{"compound": "Y2Pt3PdGa4", "space_group": "C222", "method": "DFT-PBEsol", "density of states within about 0.4 eV of the Fermi level [states/eV per atom]": 0.530}
{"compound": "MgZn2Se2Te", "space_group": "P3m1", "system": "neutral Te(Se) center (site 3 of 4), supercell size: 48 atoms, reference: pure elements", "method": "DFT-PBEsol", "formation energy [eV]": 0.98}
{"compound": "Ag2SnFCl5", "space_group": "I4mm", "method": "DFT-r2SCAN", "remark": "doubtful: it relaxed to a cell whose proportions differ from the given one's by over 8%", "hole mass (harmonic mean over directions) [m_e]": 0.620}
{"compound": "SrLa4", "space_group": "I4/mmm", "method": "PET-OMat-S (machine-learned potential)", "elastic constant C44 [GPa]": 13.86, "Poisson's ratio (Hill average)": 0.275, "longitudinal speed of sound in a polycrystal [km/s]": 2.465, "transverse speed of sound in a polycrystal [km/s]": 1.373, "elastic Debye temperature [K]": 133.2}
{"compound": "FeNi5", "space_group": "P4/mmm", "system": "(110) slab, t_film = 5.2 Å", "method": "DFT-HSE06", "magnetic moment [μB per atom]": 1.25}
{"compound": "YMnGe", "system": "(001) film, about 14 Å thick (on the ordered crystal's own axes), with La for the outermost Y", "method": "DFT-PBEsol", "theoretical band gap [eV]": 0.00}
{"compound": "NiAl2", "space_group": "Immm", "system": "(100) slab, t_film = 4.7 Å", "method": "DFT-PBEsol", "density of states within about 0.2 eV of the Fermi level [states/eV per atom]": 0.373}
{"compound": "La3Zn2Sn2", "space_group": "Immm", "system": "neutral V(La) center (7-fold site), periodic cell with 35 atoms", "method": "N12", "density of states within about 0.4 eV of the Fermi level [states/eV per atom]": 0.959}
{"compound": "Zr6NO", "space_group": "R-3", "system": "As(N) center, on 1 of 4 sublattice sites", "method": "HSEsol", "density of states within about 0.4 eV of the Fermi level [states/eV per atom]": 0.404}
{"compound": "Li4SnO4", "space_group": "Cmcm", "method": "DFT-HSE06", "theoretical band gap [eV]": 4.45}
{"compound": "Hf2NbAg", "space_group": "P4/mmm", "system": "(110) slab, t_film = 9.5 Å", "method": "DFT-PBEsol", "work function [eV]": 4.25}
{"compound": "UH2O4", "space_group": "Cmce", "system": "Np(U) center, on 1 of 8 sublattice sites", "method": "DFT-PBEsol", "lattice constant a [Å]": 4.178, "lattice constant b [Å]": 10.15, "lattice constant c [Å]": 6.823, "mean distance from the doped site to its 2 nearest neighbours [Å]": 1.774, "change in volume per atom [%]": -0.076}